Simulation summary

r²SCAN+rVV10 run on monoclinic Be2MgS3 (Cc) finished: mass density = 2.29 g cm⁻³, E_hull (compound itself excluded from the hull) = 75 meV/atom, E_coh = 4.45 eV per atom
r2SCAN meta-GGA run on orthorhombic AgInS4Zn2 (Pmn2_1) finished: mass density = 4.56 g cm⁻³, E_hull (compound itself excluded from the hull) = 14 meV/atom, E_coh = 3.27 eV per atom
r²SCAN+U run on monoclinic La3O7W (P2_1/m) finished: mass density = 7.24 g cm⁻³, E_hull (compound itself excluded from the hull) = 10 meV/atom
r²SCAN+rVV10 run on ScAsSe2S (Pnma) finished: mass density = 4.27 g cm⁻³, E_hull (compound itself excluded from the hull) = 42 meV/atom, E_coh = 4.23 eV per atom
r2SCAN meta-GGA run on orthorhombic InMgRh (Fdd2) finished: mass density = 7.83 g cm⁻³, E_hull (compound itself excluded from the hull) = 64 meV/atom, E_coh = 3.63 eV per atom, density of states at the Fermi level = 0.23 per eV per atom
r2SCAN meta-GGA run on hexagonal Co3GeSn2 (P6/mmm) finished: mass density = 8.29 g cm⁻³, E_hull (compound itself excluded from the hull) = 121 meV/atom, E_coh = 4.01 eV per atom, density of states at the Fermi level = 0.46 per eV per atom
r2SCAN meta-GGA run on MgAg4Cd3 (Im-3m) finished: mass density = 8.85 g cm⁻³, E_hull (compound itself excluded from the hull) = 11 meV/atom, density of states at the Fermi level = 0.23 per eV per atom
r²SCAN+rVV10 run on tetragonal NbO5Sr3 (P4/mmm) finished: mass density = 5.21 g cm⁻³, E_hull (compound itself excluded from the hull) = 56 meV/atom, E_coh = 6.04 eV per atom, density of states at the Fermi level = 0.14 per eV per atom
r2SCAN meta-GGA run on tetragonal Co3Fe (P4/mmm) finished: mass density = 8.63 g cm⁻³, E_hull (compound itself excluded from the hull) = 15 meV/atom, E_coh = 4.81 eV per atom, density of states at the Fermi level = 0.85 per eV per atom
r²SCAN+rVV10 run on Li2TaNbO4 (Pmma) finished: mass density = 7.59 g cm⁻³, E_hull (compound itself excluded from the hull) = 56 meV/atom, E_coh = 6.31 eV per atom
r2SCAN meta-GGA run on tetragonal CuMnP4Si2 (I-4) finished: mass density = 3.33 g cm⁻³, E_hull (compound itself excluded from the hull) = 69 meV/atom, E_coh = 4.03 eV per atom, density of states at the Fermi level = 0.29 per eV per atom
r²SCAN+rVV10 run on monoclinic AlBi2Cs3 (C2/m) finished: mass density = 4.93 g cm⁻³, E_hull (compound itself excluded from the hull) = 13 meV/atom, E_coh = 2.36 eV per atom